Formula  Space group  Theory  Result
tetragonal LaRhAuSn2 intermetallic  P4/nmm, no. 129  DFT (r2SCAN)  atomic volume 23 Å^3/atom
monoclinic CaZn(TeO3)2  C2/c, no. 15  r²SCAN+rVV10  Zn quadrupolar coupling constant C_Q (absolute value) 15.9 MHz; highest Zn NQR frequency 4.67 MHz; principal EFG component V_zz at the Te site -45.3 ×10²¹ V/m²; Te quadrupolar asymmetry parameter η_Q 0.19
monoclinic La2PdZn intermetallic  P21/m, no. 11  DFT (r2SCAN)  intraband plasma frequency 2.85 eV; r.m.s. Fermi speed 3.13 ×10⁵ m/s; λ × ρ_0 20.8 ×10⁻¹⁶ Ω m²; lowest plasma frequency ω_p 2.52 eV; largest intraband plasma frequency 3.12 eV; figure of merit ρλ along the optimal transport axis 17.7 ×10⁻¹⁶ Ω m²
monoclinic Ba3Ag4In4 intermetallic  C2/m, no. 12  DFT (r2SCAN)  N_5d(E_F) of Ba in states/(eV·Ba atom) 0.60; N_4d(E_F) of Ag in states/(eV·Ag atom) 0.056; N_5s(E_F) of In in states/(eV·In atom) 0.041; N_5p(E_F) of In in states/(eV·In atom) 0.95